Computed values

| Crystal | Space group | System | Theory | Remark | (0/1−) acceptor level above the valence band [eV] | (0/1−) acceptor level below the conduction band [eV] |
|---|---|---|---|---|---|---|
| LiSr2(CN2)Br3 | Fd-3m | Li on Sr's site | DD-RSH-CAM | further charges may be stable | 1.49 | 5.22 |